Calculated properties

## CrGe3 in Cmmm
r2SCAN results
largest atomic moment: 3.34 μB
magnetisation: 0.02 T
size of the spin polarisation at Fermi level: 30 %

## CaTiC in P4/nmm
r2SCAN results
largest atomic moment: 0.09 μB
magnetisation: 0.01 T
size of the spin polarisation at Fermi level: 22 %

## Pd2NiO3 in Cm
r2SCAN+U results
largest atomic moment: 1.66 μB
magnetisation: 0.02 T
size of the spin polarisation at Fermi level: 17 %
lead of parallel spins over the best other order: -85 meV per magnetic atom

## Cs2TlCuMn2Te4 in P42/nnm
r2SCAN+rVV10 results
largest atomic moment: 4.42 μB
magnetisation: 0.00 T
lead of parallel spins over the best other order: -56 meV per magnetic atom

## AlPd2Mn2 in I4/mmm
r2SCAN results
largest atomic moment: 3.89 μB
magnetisation: 0.00 T
size of the spin polarisation at Fermi level: 0.00 %
lead of parallel spins over the best other order: -254 meV per magnetic atom

## BaMnO2 in Pna21
r2SCAN results
largest atomic moment: 3.75 μB
magnetisation: 0.00 T
lead of parallel spins over the best other order: -129 meV per magnetic atom

## RuCu2O3 in P2_1/m
r2SCAN results
remark: the magnetic order is undecided
largest atomic moment: 0.71 μB
magnetisation: 0.17 T
size of the spin polarisation at Fermi level: 87 %
lead of parallel spins over the best other order: -4 meV per magnetic atom

## W2Mn4O9 in Cc
r2SCAN+U results
largest atomic moment: 4.15 μB
magnetisation: 0.54 T
lead of parallel spins over the best other order: -36 meV per magnetic atom

## IrNiMnScY in I4/mmm
r2SCAN results
largest atomic moment: 3.52 μB
magnetisation: 0.00 T
size of the spin polarisation at Fermi level: 0.00 %
lead of parallel spins over the best other order: -6 meV per magnetic atom

## manganese dinitrate (Mn(NO3)2) in Pa-3
r2SCAN+U results
largest atomic moment: 4.33 μB
magnetisation: 0.00 T
lead of parallel spins over the best other order: -1 meV per magnetic atom

## VSbS3 in Pnma
r2SCAN+rVV10 results
largest atomic moment: 1.69 μB
magnetisation: 0.23 T
lead of parallel spins over the best other order: 2.4 meV per magnetic atom

## KNa2ScAl2V8Si14O46 in P1
r2SCAN+U+rVV10 results
remark: the magnetic order is undecided
largest atomic moment: 1.54 μB
magnetisation: 0.04 T
lead of parallel spins over the best other order: -7 meV per magnetic atom

## FeBiCaO4 in Pc
r2SCAN+U results
largest atomic moment: 3.84 μB
magnetisation: 0.00 T
lead of parallel spins over the best other order: -255 meV per magnetic atom

## NiCo3Y4 in Cc
r2SCAN results
remark: the magnetic order is undecided
largest atomic moment: 1.46 μB
magnetisation: 0.06 T
size of the spin polarisation at Fermi level: 7 %
lead of parallel spins over the best other order: -38 meV per magnetic atom

## CoSnO4 in P2/m
r2SCAN+U+rVV10 results
largest atomic moment: 1.03 μB
magnetisation: 0.04 T
lead of parallel spins over the best other order: -16 meV per magnetic atom

## Ti4O3N2 in P3
r2SCAN results
largest atomic moment: 0.63 μB
magnetisation: 0.01 T
size of the spin polarisation at Fermi level: 35 %
lead of parallel spins over the best other order: 14 meV per magnetic atom